First-principles data

We ran DFT-r2SCAN on LaY<sub>2</sub>Mg (No. 71) (remark: metallic, and in good metals electrons carry most of the heat) and found that its B/G ratio is 1.59, its speed of sound (longitudinal) is 3.88 km/s, its S-wave velocity V<sub>S</sub> is 2.27 km/s, its Debye velocity is 2.52 km/s, its Debye temperature T<sub>D</sub> is 236 K and its κ<sub>L</sub>,min is 0.46 W m-1 K-1.

We ran r2SCAN+rVV10 on Ba<sub>2</sub>Au<sub>3</sub>ZnSb<sub>4</sub> (No. 115) and found that its resistivity–mean free path product along the worst axis is 91.4 ×10⁻¹⁶ Ω m².

When Cr<sub>3</sub>C<sub>2</sub> (chrome carbide) (No. 167) is calculated with DFT-r2SCAN, the single-crystal elastic constant C11 is 332 GPa, the single-crystal elastic constant C12 is 111 GPa, the single-crystal elastic constant C13 is 131 GPa, the single-crystal elastic constant C33 is 348 GPa, the single-crystal elastic constant C44 is 137 GPa and the single-crystal elastic constant C14 is -7.2 GPa.

When La6SiSe3S2 (C2/m) is calculated with r2SCAN+rVV10, the ε<sub>1</sub> at 633 nm is 0.97 and the ε″(633 nm) is 4.7.

We ran r2SCAN+rVV10 on Rb3Ca2Br3Cl4 (Immm) and found that its hole effective mass along the b axis is 1.4 m_e.

We ran DFT-r2SCAN on Mn<sub>2</sub>CoGe (No. 44) and found that its fractional change in magnetic moment per fractional change in volume is 0.75 and its K is 115 GPa.

When Y<sub>4</sub>SnTe<sub>2</sub>Se (No. 10) is calculated with r2SCAN+rVV10, the L* is 63, the a* value is -2, the b* value is 1 and the C*<sub>ab</sub> is 2.

We ran DFT-r2SCAN on ZrNi<sub>2</sub>Ir (No. 59) and found that its resistivity–mean free path product along the worst axis is 20.9 ×10⁻¹⁶ Ω m² and its current spin polarization is 23 %.

We ran r2SCAN+U on KMn(CO<sub>3</sub>)F (No. 188) and found that its linear pressure coefficient of E<sub>g</sub> is 1.6 meV/GPa, its calculated slope of E<sub>g</sub> versus the natural logarithm of volume is -0.08 eV, its calculated volume deformation potential of the minimum direct band gap is -0.35 eV, its fractional change in magnetic moment per fractional change in volume is 0.05 and its K is 51.9 GPa.

When C<sub>18</sub>H<sub>26</sub>CuN<sub>4</sub>O<sub>8</sub>S<sub>2</sub> (No. 2) is calculated with r2SCAN+rVV10, the m<sub>h</sub>* at 14° from [1−10] is 1.3 m_e and the hole eff. mass (22° from a) is 4.9 m_e.

When LaCoGa2 (Cmcm) is calculated with DFT-r2SCAN, the magnitude of e²qQ/h at the Co site is 73.1 MHz, the highest-frequency Co NQR line is 15.5 MHz, the principal component of the electric field gradient at the gallium site is 6.05 ×10²¹ V/m², the electric field gradient asymmetry η at the gallium nucleus is 0.28, the magnitude of e²qQ/h at the Ga site is 25.0 MHz and the highest-frequency Ga NQR line is 12.7 MHz.

We ran r2SCAN shifted to the HSE06 gap on Li<sub>2</sub>Sr<sub>2</sub>Nb<sub>4</sub>O<sub>13</sub> (No. 139) and found that its long-wavelength index of refraction is 2.16, its optical dielectric constant is 4.65, its refractive index at 589 nm is 2.23, its Δn(λ → ∞) is 0.008, its Δn(589 nm) is 0.000 and its Abbe no. is 20.

We ran DFT-r2SCAN on BaCaAl<sub>4</sub>O<sub>8</sub> (No. 44) and found that its m*<sub>h</sub>,∥c is 2.1 m_e and its hole mass along the a-axis is 32 m_e.

We ran r2SCAN+rVV10 on InGa<sub>2</sub>Te<sub>4</sub> (No. 111) and found that its spectral width of the indefinite-permittivity range is 0.00 eV and its ⟨ε<sub>2</sub>^inter⟩ (800–2500 nm) is 3.8.

We ran r2SCAN+rVV10 on La<sub>6</sub>NiRu<sub>2</sub>Cl<sub>3</sub> (No. 12) and found that its bare conduction-electron plasma energy E<sub>p</sub> is 2.61 eV, its lowest principal unscreened plasma frequency is 0.73 eV, its lowest plasmon energy ħω_pl is 11.05 eV, its solar absorptance α<sub>s</sub> (opaque) is 57 %, its luminous transmittance of a 10 nm thick film is 36 % and its spectral width of the indefinite-permittivity range is 0.10 eV.

We ran DFT-r2SCAN on Ba<sub>3</sub>Mg<sub>7</sub>Sn<sub>4</sub> (No. 12) and found that its DOS at the Fermi level (SOC included) is 0.33 per eV per atom.